Simulation summary

We ran r²SCAN on a neutral Pt-on-Ge antisite (4-fold site) in Ca2Cu4PtGe3 [P-4m2] (30-atom cell) and found that its electronic density of states near the Fermi level (within about 0.4 eV) is 0.392 states/eV per atom.
We ran HSE06 on the (010) surface of Li2TaO3 [C2/m] (8.8 Å film) and found that its calculated band gap is 2.32 eV.
We ran HSE06 on ScPt5Si [P4/mmm, no. 123] and found that its calculated band gap is 0.00 eV.
When Rh2Co12NiPt [I4/mmm, no. 139] is calculated with GGA-PBEsol, the magnetic moment is 1.37 μ_B/atom.
We ran r²SCAN+D3(BJ)-ATM on the (010) facet of RhPd5 [Cmmm, no. 65] (11.6 Å slab) and found that its surface formation energy is 1.97 J/m².
When the (010) facet of Ba2SbSnP [P2_1/m, no. 11] (9.2 Å slab) is calculated with LDA (remark: doubtful: it includes the strain energy of another functional's geometry), the surface formation energy is 0.57 J/m².
We ran GGA-PBEsol on PdSe2 [Pa-3, no. 205] and found that its formation energy is -0.30 eV atom⁻¹.
When the (110) facet of RuCo2GeSi2 [P4mm, no. 99] (4.1 Å slab) is calculated with GGA-PBEsol, the WF is 5.03 eV.
We ran r²SCAN+D3(BJ)+SOC on KPtF6 [R-3m, no. 166] (remark: doubtful: the average over energy may be far from the value at the Fermi level itself, and can even change the other way) and found that its electronic density of states near the Fermi level (within about 0.2 eV) is 0.700 states/eV per atom.
We ran PBEsol+DMFT on the (10-10) surface of MnAl6Si2 [P-62m] (5.9 Å film) and found that its calculated band gap is 0.00 eV.
We ran HSE06+D3(BJ) on Sb2AsS2 [C2/m, no. 12] and found that its calculated band gap is 0.60 eV.
We ran GGA-PBEsol on the (110) facet of Ba2PoMnO6 [Fm-3m, no. 225] (8.7 Å slab) (remark: not the ground state) and found that its maximum local spin moment is 3.353 μB.
We ran GAM on the (110) facet of orthorhombic LaTaO4 (7.6 Å slab) and found that its VBM depth below vacuum is 5.61 eV.
We ran optB88-vdW on the neutral W vacancy (V_W) in W2B [I4/mcm, no. 140] (W-rich limit, 24-atom supercell) (remark: doubtful: it includes the strain energy of another functional's geometry) and found that its formation energy E_f is 2.30 eV.
When a neutral Ni antisite on the Zn site (Ni_Zn) in HfNi2ZnAl4 [I4/mmm, no. 139] (supercell size: 32 atoms) is calculated with r²SCAN+rVV10, the electronic density of states near the Fermi level (within about 0.4 eV) is 0.417 states/eV per atom.
We ran TASK on Nb substituting for Si (site 2 of 4) in SiO2 [P1] (25% Nb) and found that its net magnetic moment of the simulation cell (spin only) is 1 μB.
We ran GGA-PBEsol on the (010) facet of IrCo5Al6 [Cmmm, no. 65] (12.1 Å slab) and found that its electronic density of states near the Fermi level (within about 0.2 eV) is 0.504 states/eV per atom.
We ran GGA-PBEsol on Zn2Sn2AsSb3 [C2] and found that its volume per atom is 29.5 Å3/atom.
We ran B3LYP on Ni replacing Ca (Ni_Ca) in CaF2 [Fm-3m, no. 225] (1-in-8 replacement) (remark: doubtful) and found that its calculated largest spacing between adjacent energy levels near the Fermi level is 3.927 eV. In experiments on undoped CaF2 (fluorite, Fm-3m), the band gap is 12.0 eV.
We ran mBEEF on the (10-10) surface of LaAgAl4Ge2 [R-3m] (6.1 Å film) (remark: doubtful) and found that its electronic density of states near the Fermi level (within about 0.2 eV) is 0.303 states/eV per atom.
We ran r²SCAN+D3(BJ) on the neutral Se vacancy (V_Se) in PtSeTe [P-3m1, no. 164] (supercell size: 24 atoms) and found that its average outward relaxation of the first-neighbor shell around the defect is 0.121 angstrom and its maximum displacement of a host atom from its unrelaxed position is 0.258 angstrom.
We ran r²SCAN on the (100) facet of CuIn2AsTe2 [I-4m2, no. 119] (8.7 Å slab) and found that its average nearest-neighbor distance is 2.600 angstrom, its slab thickness d between the centres of the outermost atoms is 7.387 angstrom and its minimum atomic pair distance r_min is 2.526 angstrom.
We ran r²SCAN on Mo substituting for V in VRh3 [Pm-3m] (1 in 8) and found that its electronic density of states near the Fermi level (within about 0.4 eV) is 0.686 states/eV per atom.
When SrZrPdTe3 [P2_1/m, no. 11] is calculated with LDA (remark: doubtful: it includes the strain energy of another functional's geometry), the formation energy is -1.08 eV atom⁻¹.
We ran r²SCAN on Mo3Ru5 [P-6m2, no. 187] and found that its unit cell dimension a is 2.741 angstrom and its unit-cell parameter c is 17.54 angstrom.
We ran LDA on the (101) facet of TaRh [P4/mmm, no. 123] (4.6 Å slab) and found that its electronic density of states near the Fermi level (within about 0.2 eV) is 1.251 states/eV per atom.
When the neutral O vacancy (V_O) (next to 2 Hf and 1 Ir) in Hf2WIrO8 [Cmmm, no. 65] (24-atom cell, chemical potentials of the pure elements) is calculated with r²SCAN, the formation energy E_f is 4.67 eV.
When neutral H at an interstitial site (H_i) in SnClBr [Pnma, no. 62] (supercell size: 24 atoms) is calculated with TASK, the calculated largest spacing between adjacent energy levels near the Fermi level is 3.579 eV and the calculated HOMO-LUMO gap is 0.000 eV.
When HgZn2SSe2 [I-4m2] is calculated with AM05, the CBM effective mass is 0.06 mₑ.
When H replacing O (H_O) in rock-salt BaO (1-in-16 replacement) is calculated with EV93 (remark: doubtful: the moment doesn't fit the electron count, so bands are partly filled on this k-mesh), the net magnetic moment of the simulation cell (spin only) is 0.771 μB and the maximum local spin moment is 0.012 μB.
We ran HSE06 on a neutral H interstitial in Sr2NiAuN [P4/mmm] (30-atom cell) and found that its electronic density of states near the Fermi level (within about 0.4 eV) is 0.385 states/eV per atom.
When Sb replacing Se (Sb_Se) (site 1 of 3) in Be2ZnSe3 [Cc, no. 9] (1-in-18 replacement) is calculated with GGA-PBEsol, the substitution energy E_sub is 3.13 eV.